DFT results

Within r2SCAN+rVV10, a free-standing (111) film of 5 cation layers cut from cubic (Fm-3m) HfO2 (bare, held to its symmetry) (remark: not checked against measurements; keeps its phase only while its symmetry is held; the k-mesh can miss a band edge) is found to have an ionisation energy I (mean of top and bottom faces) of 7.23 eV, a mean electron affinity of the two faces of 2.74 eV and a theoretical E_gap (counting any surface states) of 4.49 eV.

a Pca2_1 ZrO2 (010) slab in vacuum (6 cation layers) (polar axis ∥ c, double-sided HF adsorption at 1 per 27 Å² per face) was studied in HSE06 on r2SCAN+rVV10 geometries (remark: this method missed its lab check; sensitive to the arrangement of H; the k-mesh can miss a band edge), where its IP (bulk VBM, average of both sides) equals 9.02 eV.